Simulation summary

Task: estimate the SevenNet-l3i5 (machine-learned potential) result for ScInAlN3 (C2/m) (remark: without LO-TO splitting).
Answer: highest phonon wavenumber at q = 0 (without LO–TO splitting) 690 cm-1